Task: estimate the PBE result for HgZnSSe (R3m) (under an applied pressure of 2 GPa).
Answer: ΔV/V<sub>0</sub> -3.539 %

Task: estimate the PBE result for Co<sub>3</sub>NiSi<sub>8</sub> (R-3m) (under an applied pressure of 5 GPa).
Answer: ΔV/V<sub>0</sub> -2.712 %

Task: estimate the r2SCAN+D3(BJ) result for AlB7N8 (P-6m2) (at 1 GPa).
Answer: ΔV/V<sub>0</sub> -2.856 %

Task: estimate the PBEsol result for Bi2InGaO6 (P-6m2) (at 6 GPa).
Answer: ΔV/V<sub>0</sub> -3.671 %

Task: estimate the PBEsol result for HfSnO<sub>4</sub> (P-4m2) (under an applied pressure of 20 GPa).
Answer: ΔV/V<sub>0</sub> -8.562 %

Q: What does PBE give for Sc4AlN5 (I4/mmm) (at 7.5 GPa)?
A: The ΔV/V<sub>0</sub> is -3.410 %.

Q: What does PBE give for HgSiSb<sub>2</sub> (R3m) (under an applied pressure of 4.5 GPa)?
A: The ΔV/V<sub>0</sub> is -8.440 %.

Task: estimate the r2SCAN+rVV10 result for MgCdCu<sub>2</sub>O<sub>4</sub> (P4mm) (under an applied pressure of 7.5 GPa).
Answer: ΔV/V<sub>0</sub> -12.79 %

Q: What does rev-vdW-DF2 give for MoPI (P-6m2) (under an applied pressure of 4 GPa)?
A: The ΔV/V<sub>0</sub> is -5.790 %.

Task: estimate the LDA result for Pb<sub>3</sub>ZrHf<sub>2</sub>O<sub>9</sub> (P4/mmm) (under an applied pressure of 5 GPa).
Answer: ΔV/V<sub>0</sub> -2.455 %

Task: estimate the PBEsol result for HgZn<sub>2</sub>SeTe<sub>2</sub> (P3m1) (under an applied pressure of 4 GPa).
Answer: ΔV/V<sub>0</sub> -6.720 %

Q: What does PBE+D3(BJ) give for Ti2Se2STe (P3m1) (at 2 GPa)?
A: The ΔV/V<sub>0</sub> is -4.344 %.

Q: What does PBEsol give for Sr<sub>2</sub>NbTiO<sub>6</sub> (P4/mmm) (under an applied pressure of 4 GPa)?
A: The ΔV/V<sub>0</sub> is -2.042 %.

Task: estimate the r2SCAN+D3(BJ) result for W<sub>2</sub>Mo<sub>2</sub>S<sub>7</sub>Se (P3m1) (under an applied pressure of 1.5 GPa).
Answer: ΔV/V<sub>0</sub> -2.800 %

Task: estimate the rev-vdW-DF2 result for Ge2SbGaTe5 (P3m1) (at 4 GPa).
Answer: ΔV/V<sub>0</sub> -7.500 %

Q: What does PBEsol give for NiZnGa<sub>2</sub> (P-3m1) (under an applied pressure of 2 GPa)?
A: The ΔV/V<sub>0</sub> is -2.112 %.